Calculated properties

compound; case; theory; remark; mean d(N-Si) of the bonds to the surface [Å]; average Bader charge on each molecule's largest adsorbed fragment [e]; Δμ per cell vs. the uninhibited surface (positive for positive end outward) [e Å]
amorphous Si3N4, surface groups: 4.3 NH2/nm² + 4.3 NH/nm²; inhibitor layer of pyrrole (bound by pyrrole → C4H4N* + H*, opening a bond of the surface), 1.16 nm² supercell, coverage of 0.9 molecules/nm²; r²SCAN+rVV10; "one patch of a glass that a learned potential made; sensitive to the site; the slab has a lower form; this layer may not form"; 1.77; -0.84; -0.29
dried amorphous SiO2 with 1.4 × 10¹⁴ free OH/cm² and strained, exposed surface Si; full inhibitor layer of aniline (bound by aniline → C6H6N* + H*, opening a bond of the surface), 1.45 nm² supercell, coverage of 1.4 molecules/nm²; r²SCAN+rVV10; "one more molecule would fit; one patch of a glass that a learned potential made; sensitive to the site; the slab has a lower form"; 1.72; -0.76; 0.21